{"formula": "terbium indium sulfide (Tb3In5S12)", "sg": "P2_1/m, #11", "xc": "DFT (r2SCAN)", "remark": "4f levels left out", "theoretical minimum direct band gap [eV]": 2.02}
{"formula": "Cu2NiSnO4", "sg": "P2/m", "xc": "hybrid DFT (HSE06)", "theoretical minimum direct band gap [eV]": 2.09, "theoretical E_g (with SOC) [eV]": 2.01}